Task: estimate the DFT (r2SCAN) result for Ga2Al3P3As2 [R3m] (-1% biaxial strain in the (0001) plane).
Answer: relative change in the (0001) interplanar spacing 0.478 %